Compound	Space group	Case	Functional	Remark	Result
wurtzite AlN	P63mc	Hf on Al's site, charge -1, spin 1, about Cs symmetry, nucleus: Hf with 5 N at 2.06 to 2.80 Å, part of the defect and with the most spin	hybrid DFT (HSE06)	hardly checked against measurements for such a metal; the ground state is unsure; the orbital term is left out, and may be large; the isotropic part lacks core polarization	isotropic component of the ¹⁷⁷Hf hyperfine tensor 82.5 MHz; ¹⁷⁷Hf anisotropic hyperfine parameter b (A∥ = a + 2b) 13.1 MHz
bare m-HfO2(001) surface	-	ordered monolayer of the thiol C11H22S (R-SH → RS* + H*, R = undec-10-enyl, H* on a surface anion), areal density 3.79 nm⁻², 1-molecule supercell	BEEF-vdW on rev-vdW-DF2 geometries	this kind of calculation missed its lab check; such changes were mostly too negative; the surface may rebuild to a lower form	vacuum level shift ΔE_vac on coating, excluding band bending -0.15 eV
bare TiN(100)	-	C atom (bonded to 2 H, N and C; C-N 1.45 Å, C-C 1.53 Å) of intact adsorbed Hf(NEtMe)4, coverage 0.56 per nm²	r²SCAN+rVV10	-	distance from C to its nearest bonded H neighbour 1.09 Å; distance from C to its farthest bonded H neighbor 1.11 Å; vertical distance above the highest heavy atom of the adsorbate-free surface 5.4 Å
amorphous Ga-Zn oxide (Ga:Zn = 1:5)	-	Ga atom (neighbours O at 1.82, 1.84 and 1.85 Å; H at 1.64 Å; nearest metal Zn at 2.89 Å; 1.64 Å from the defect) at an O vacancy holding one H (charge +1; as H on metal; the missing O was bonded to 1 Ga and 3 Zn; nearest metals Ga at 1.7 Å, Zn at 2.0 Å, Zn at 2.3 Å, Zn at 2.4 Å and Zn at 3.4 Å)	LAK ΔSCF on r²SCAN geometries	not checked against measurements; a learned potential made the glass; without the cell's charged background, about 0.2 eV higher per unit of positive charge	Ga 2p core-level binding energy shift relative to the Ga average in the defect-free film 0.17 eV
α-Al2O3	R-3c	Nb on Al's site, charge -1, spin 3/2, about C3 symmetry, nucleus: Al with 6 O at 1.87 to 1.98 Å, 2.68 Å from the atom with the most spin	PBEsol on HSE06 geometries	the isotropic part lacks core polarization	a_iso(²⁷Al) -1.41 MHz; axial part b of the aluminum-27 hyperfine interaction (A∥ = A_iso + 2b) 1.11 MHz
the aqueous cleavage of the Ge-O bond of Ge(OH)3-OSiH3 (a cluster model of SiGe's oxide) by acid hydrolysis with H3O⁺	-	no further explicit waters, etchant at 1 mol/L, associative path	PBE0-D3(BJ)/SMD//B3LYP-D4	this method missed its lab check; with so few waters the separated reactants lie too high, so the etchant seems too reactive	Gibbs free energy of association of the separated reactants into the reactant complex at 25 °C -9.3 kJ mol⁻¹; Gibbs free energy of the first transition state (Ge-O bond formation and H transfer) relative to the separated reactants at 25 °C 53.4 kJ mol⁻¹; Gibbs energy of the addition intermediate at 25 °C measured from the isolated reactants 14.5 kJ mol⁻¹; product-complex free energy at 25 °C, referenced to the free reactants 11.6 kJ mol⁻¹
sinoite (N2OSi2)	-	C_{N}–V_{N} center, lowest formation energy configuration for each q	DD-r²SCAN	the pair may not be bound; not checked against measurements	transition level ε(2-/1-) measured from the VBM 5.55 eV; pressure coefficient of the energy separation from the VBM up to the (-1/-2) level 32 meV/GPa; pressure coefficient of the depth of the (-1/-2) charge transition level below the conduction band edge 31 meV/GPa
the reaction Al(CH3)3I* → Al(CH3)3* + I* on Al-terminated Al3Ta(110) precovered with 8.6 C per nm²	-	1.4 nm² cell	harmonic transition-state theory on rev-vdW-DF2	this method missed its lab check on clean surfaces' barriers; the surface itself rearranges; the layer rearranges into a lower form than its reference; an adsorbate has partly split; the layer has a lower arrangement that the search missed; counts from the reactant's rearranged layer; may include a further rebuilding of the surface; the saddle is mainly another motion than the bond's breaking	log₁₀ of the forward rate constant kf (s⁻¹) at 200 °C 10.9; log₁₀ of the forward rate constant kf (s⁻¹) at 300 °C 11.1; log₁₀ of the forward rate constant kf (s⁻¹) at 400 °C 11.4
a bilayer of H-WSeTe (Te-W-Se from the bottom) on H-WSeTe (Se-W-Te from the bottom) midway between AbA BaB and AbA CbC stacking	-	sites lettered from the bottom, anions in capitals	rev-vdW-DF2	not checked against measurements; sensitive to the choice of valence shells	E − E(AbA BaB) 43.59 meV per unit cell; vdW gap d_vdW (atomic plane to atomic plane) 3.711 Å
gaseous CoCl2(PMe3)	-	name: dichloro(trimethylphosphine)cobalt	G0W0@ωB97X-D3(BJ)//ωB97X-D3(BJ)	not checked against measurements	ionization energy of occupied level 13, counted from the highest, degenerate levels grouped 11.5 eV; ionization energy of occupied level 14, counted from the highest, degenerate levels grouped 11.8 eV; ionization energy of occupied level 15, counted from the highest, degenerate levels grouped 12.6 eV; ionization energy of occupied level 16, counted from the highest, degenerate levels grouped 12.7 eV; ionization energy of occupied level 17, counted from the highest, degenerate levels grouped 12.8 eV; ionization energy of occupied level 18, counted from the highest, degenerate levels grouped 13.0 eV
AsGa	-	N_{As}–H_{i} center, spin-polarized, total moment 0 μB at charge state +1 and 1 μB at charge state 0	DFT (r2SCAN)	this method missed its lab check	transition level ε(0/1+) measured from the VBM 0.72 eV; transition level ε(0/1+) measured down from the CBM 0.23 eV
(110) surface of silicon with every outermost atom terminated by a single hydrogen atom	-	etch step H2O2(g) → H2O (near the surface, with no covalent bond to it) + O (on the site's own Si and its neighbour Si), with the surface's Si-Si (the named bond) parted (the first reaction of H2O2 near the Si-Si chain bond of (*Si)(*SiH)Si(OH)2; once the site has reacted with 1 H2O), 1.25 nm² surface cell	RPBE//r²SCAN+rVV10	r2SCAN+rVV10 missed its lab check on barriers; another bond may react more easily	activation energy Ea with respect to the adsorbed reactant state 0.79 eV; relative TS energy (separated reactants = 0) 0.61 eV; ΔE‡_rev 5.20 eV
WOCl4 adsorbed on Si-terminated tetragonal WSi2(112) precovered with 4.8 CH3 per nm²	-	1.24 nm² cell	rev-vdW-DF2	this method missed its lab check on clean surfaces; includes a transfer of charge that depends on the cell, and is probably overstated; an adsorbed state may be short-lived; it binds differently on the clean surface	change in adsorbate binding energy from the clean surface (positive = weakened, negative = strengthened) 1.55 eV
amorphous ternary oxide containing gallium and zinc in a mole ratio of 1 to 1	-	Zn atom (bonded to 4 O at 1.88 to 2.28 Å), melt-quench model no. 4, without defects	LAK on r²SCAN geometries	such values missed their lab check; a learned potential made the glass	C_Q (e²qQ/h) of ⁶⁷Zn 36.1 MHz
the gas-phase protolysis InF3 + PH3 → In(PH2)F2 + HF	-	-	transition-state theory with Eckart tunneling on CCSD(T)//ωB97X-D3(BJ)	the same calculation in ωB97M-V missed its lab check on rates; its basis overbinds saddles with such heavy atoms, so the barrier is probably too low	log10 rate constant (cm3 molecule-1 s-1, 100 °C, high-P limit) -15.1; log10 rate constant (cm3 molecule-1 s-1, 200 °C, high-P limit) -14.7; log10 rate constant (cm3 molecule-1 s-1, 300 °C, high-P limit) -14.4; log10 rate constant (cm3 molecule-1 s-1, 400 °C, high-P limit) -14.2
Mo(NH)Br4* → Mo(HBr)NBr3* on the Mo/N-terminated β-Mo2N(001) surface	-	-	harmonic transition-state theory on RPBE//rev-vdW-DF2	no saddle was found on the path	log₁₀ of the forward rate constant kf (s⁻¹) at 200 °C -0.3; log₁₀ of the forward rate constant kf (s⁻¹) at 300 °C 2.5; log₁₀ of the forward rate constant kf (s⁻¹) at 400 °C 4.4; log10 kr (s⁻¹) for the reverse reaction at 300 °C 10.9
clean Si0.5Ge0.5(100) p(2×2) with asymmetric dimers	-	etch step ClF3(g) → ClF (near the surface, with no covalent bond to it) + F (on 1 Ge) + F (on 1 Si) (ClF3 breaking its Cl-F bond), 1.22 nm² surface cell	rev-vdW-DF2//r²SCAN+rVV10	not checked against measurements; a lower product lies off this path; one random arrangement of the alloy	energy change on forming the product from the separated reactants -6.11 eV
CuAu-I ordered In0.5Ga0.5As	-	Ag_{Ga}, In and Ga in alternate (001) planes (the real alloy is mostly random), charge -2, atom: Ga with 4 As at 2.41 to 2.50 Å, 4.2 Å from the defect	HSE06 ΔSCF on r²SCAN geometries	such values missed their lab check, which had only other elements; one k-point can split like atoms by about 0.3 eV	Ga 2p core-level shift relative to the perfect crystal -0.56 eV
α-quartz SiO2	P3221	C on Si's site next to interstitial Li, in its lowest form at each charge	hybrid DFT (HSE06)	the supercell may bias an open shell's anisotropy; not checked against measurements	dE_f/dε for biaxial strain in the (001) plane, tension positive, q = 0 -26 meV/%; lowest slope of formation energy vs. tensile strain among defect orientations, uniaxial stress along [100], charge 0 -50 meV/%; maximum ∂E_form/∂ε over orientations, uniaxial tension along [100] with lateral relaxation, charge state 0 15 meV/%
Si dangling bond back-bonded to three N atoms near the interface of Si3N4 on the polar faces of Al0.25Ga0.75N	-	5.1 Å into the amorphous Si3N4 from interface 2, the N face, (000-1), of Al0.25Ga0.75N against Si3N4, total charge 0, reaction: Si• + NH3 → Si-NH2 + H	DFT (r2SCAN)	one path at one site in one model; the bonds that change differ from those named; only H's modes are counted, with one too many at the saddle; not checked against measurements	ZPE correction to Ea,fwd with ordinary hydrogen (protium) -0.208 eV; zero-point energy contribution to the forward reaction barrier for deuterium -0.147 eV; zero-point contribution to the barrier of the back reaction with hydrogen 0.054 eV; ZPVE correction to the reverse reaction barrier with D 0.038 eV; zero-point energy of the products minus that of the reactants, with hydrogen -0.262 eV; reaction ZPE change, products minus reactants, with D -0.186 eV
transition state of the gas-phase reaction Ru(EtCp)(dmpd) + Si(NH2)4 → Ru(dmpd)(NH2) + Si(NH2)3(cyclo[C(CH2CH3)CHCHCHCH])	-	singlet path, step 2 of 2; second reactant: a molecular model of an amino group; surface modeled: silicon nitride; dmpd: 2,4-dimethylpentadienyl	ωB97X-D3(BJ)	another of the model's groups binds in the highest saddle, which may lie too low	distance between the Ru and C atoms whose bond is broken in the reaction 2.24 Å; Mayer bond order of the Ru–C bond broken in the reaction 1.08; distance between the Si and N atoms whose bond is broken in the reaction 2.77 Å; Mayer bond order of the Si–N bond broken in the reaction 0.14; Ru–N distance (bond formed in the reaction) 2.07 Å; Mayer bond order for the ruthenium–nitrogen bond established in the course of the reaction 0.70
hydrolytic cleavage of the silicon–nitrogen bond of the SiCN model compound Si(CH3)3-NHSiH3 facilitated by aqueous NH3	-	3 additional explicit water molecules, 1 M etchant, associative mechanism	ωB97M-V/SMD//B3LYP-D4	this method missed its lab check; ωB97M-V's Si-N barriers are far below those from measured etch rates	gas-phase electronic component of the free-energy barrier at 25 °C 100.3 kJ mol⁻¹; continuum solvation component of the Gibbs free energy barrier at 25 °C -50.0 kJ mol⁻¹; vibrational zero-point term in the activation Gibbs energy at T = 25 °C 10.2 kJ mol⁻¹; thermal enthalpy part of the Gibbs energy barrier at 25 °C -3.7 kJ mol⁻¹; -TΔS term in the Gibbs free energy barrier at 25 °C 60.1 kJ mol⁻¹
clean Pd(111)	-	surface Pd atom (bonded to H and 9 Pd; level with the adsorbate-free surface's top heavy atom; one of 6 alike) beside reacted SiH4 (split into SiH (on Pd) and 3 × H (on Pd)), surface coverage 0.95 nm⁻²	RPBE ΔSCF on r²SCAN+rVV10 geometries	its lab check passed, but had no case like this; other products may be lower	BE(Pd 3d5/2) relative to the Fermi edge with single-line experimental calibration 335.09 eV; XPS chemical shift of Pd 3d5/2 from the substrate component 0.00 eV
protolysis reaction ScBr3(g) + HN(CH3)2(g) → Sc(N(CH3)2)Br2(g) + HBr(g)	-	-	collision-limit rate theory on r²SCAN-D4//ωB97X-D3(BJ)	the same calculation in ωB97M-V missed its lab check on rates; no saddle was found, and the real rate may be far lower; the pair may be trapped as a complex	log10 k∞ at 100 °C (upper limit, k∞ in cm³ molecule⁻¹ s⁻¹) -21.0; log10 k∞ at 200 °C (upper limit, k∞ in cm³ molecule⁻¹ s⁻¹) -18.7; log10 k∞ at 300 °C (upper limit, k∞ in cm³ molecule⁻¹ s⁻¹) -17.2; log10 k∞ at 400 °C (upper limit, k∞ in cm³ molecule⁻¹ s⁻¹) -16.1
reaction Hf(CH3O)(MeCp)2(NH)* → Hf(MeCp)2(NH)* + CH3O* on Hf/N-terminated HfN(100)	-	-	r²SCAN+rVV10//rev-vdW-DF2	the same calculation in rev-vdW-DF2 missed its lab check; the barrier may be too low, as DFT didn't follow the whole path	forward barrier Ea,fwd, referenced to the adsorbed reactant 1.31 eV
Ge•(Si₂Ge) dangling bond near the relaxed Si0.75Ge0.25(001)/SiO2 boundary	-	1.4 Å into the Si0.75Ge0.25 from interface 1, total charge 0, reaction: Ge• + H2O → Ge-OH + H	r²SCAN+rVV10	one path at one site in one model; the released atom ends up bonded, not free; more than one step, with one saddle converged; not checked against measurements	transition-state energy relative to the isolated neutral dangling bond and gas-phase H2O 1.51 eV
B2Hf	#191	vacancy-mediated vanadium diffusion, occupying the Hf lattice site, associated with a missing Hf atom	PBEsol on r²SCAN geometries	not checked against measurements; may not be converged with the cell's size	Eb(solute–vacancy), with Eb > 0 for attraction 0.33 eV
monoclinic (P21/c) ZrO2 with C on 1.56% of the anion sites and compensating vacancies on 1.56% of the O sites	-	stress-free, Zr32CO62 cell	hybrid DFT (HSE06)	not checked against measurements	calculated energy gap (counting any defect levels) 3.57 eV
4H-CSi	-	As_{Si}–Ti_{Si} center, lowest formation energy configuration for each q	DD-r²SCAN	the pair may not be bound; not checked against measurements	V_rel (q = +1, EF = VBM) 7.1 Å^3; defect relaxation volume in charge state +1 at EF = E_CBM 7.6 Å^3; dE_f/dε_∥ ((001) biaxial strain, tension positive, charge state +1, EF = E_VBM) -258 meV/%; rate of change of the formation energy with uniaxial-stress tensile strain along [100], q = +1, Fermi energy at the valence band edge, lowest value over orientations -104 meV/%; max. dE_f/dε over orientations (uniaxial stress ∥ [100], tensile ε > 0, q = +1, EF = E_VBM) -103 meV/%
N2H4 adsorbed on Mo(110) already carrying 1.8 CH2CHCHCH2 adsorbates per square nanometre	-	surface cell area 1.12 nm²	r²SCAN+rVV10//rev-vdW-DF2	the same calculation in rev-vdW-DF2 missed its lab check on clean surfaces; the layer has a lower arrangement that the search missed	E_ads (negative if bound) -1.50 eV; change in adsorbate binding energy from the clean surface (positive = weakened, negative = strengthened) 0.38 eV
hexagonal La2O3	P-3m1	interstitial O next to interstitial O, charge -1, spin 1/2, about C1 symmetry, nucleus: O with 1 O at 1.44 Å and 4 La at 2.47 to 3.11 Å, part of the defect, 4.31 Å from the atom with the most spin	r²SCAN on HSE06 geometries	this charge is never the stable one; in a test radical the isotropic part was over 25% off the all-electron value	¹⁷O hyperfine coupling (Axx + Ayy + Azz)/3 -0.57 MHz; anisotropic ¹⁷O hyperfine coupling constant b (A∥ = a + 2b) 0.28 MHz
oxygen vacancy near the HfO2/GaAs(110) interface	-	site 0.0 Å inside GaAs from interface 1, where the upper (110) face of GaAs meets HfO2, with 1 Ga and 1 Hf nearest neighbours	hybrid DFT (HSE06)	one site in one model; one charge is only metastable; this method missed its lab check; includes rebonding	configuration coordinate displacement ΔQ for the +2/0 transition 12.0 amu^½ Å